When NiTeS (C2/m) is calculated with r2SCAN meta-GGA, the atomic volume is 19.4 Å³/atom.

We ran r2SCAN+U on chromium arsenate (CrAsO₄) (Cm) (remark: the magnetic order is undecided) and found that its maximum magnetic moment on an individual atom is 2.31 μ_B, its μ0M is 0.20 T and its energy of the lowest non-ferromagnetic order relative to the ferromagnetic state is -24 meV per magnetic atom.

We ran r2SCAN meta-GGA on nickel manganite (NiMn₂O₄) (Fdd2) and found that its density is 5.24 g cm⁻³ and its atomisation energy per atom is 4.98 eV/atom.

When GdBiFe2O6 (Pmn21) is calculated with r2SCAN meta-GGA, the enthalpy of formation is -2.10 eV/atom.

We ran PBE with spin-orbit coupling, by independent particles and with the shift to HSE06's gap, where absorption reaches 1 per μm on Mg₂ZrI₆ (P3m1) (gap: HSE06, wavelength: 589, thickness: 500) and found that its absorption onset (α = 1 μm⁻¹) with SOC is 1.12 eV.

When ScInS2 (R-3m) is calculated with r2SCAN meta-GGA, the magnetic moment per atom is 0.00 μB per atom.

When KOsSbO₆ (Imma) is calculated with r2SCAN meta-GGA, the energy gain of the most stable altermagnetic configuration over the lowest non-altermagnetic one is 3.4 meV per magnetic atom, the mean altermagnetic spin-splitting energy ⟨ΔE⟩ is 0.035 eV, the maximum altermagnetic spin splitting is 0.23 eV and the transport spin polarization for the optimal current direction is 65 %.

When PtNbSe2 (P63/mmc) is calculated with r2SCAN meta-GGA, the bulk modulus K is 111 GPa.